DFT results

A phosphorus substitutional on hafnium in 1T-HfS2 (P-3m1, trigonal) was studied in r2SCAN+rVV10 (remark: this charge state isn't settled), where its distance from the P atom to its nearest neighbour, S (charge +1) equals 2.29 Å, its displacement of the P atom from the lattice site (charge +1) equals 0.01 Å, its distance from the P atom to its nearest neighbour, S (charge -1) equals 2.40 Å and its displacement of the P atom from the lattice site (charge -1) equals 0.01 Å.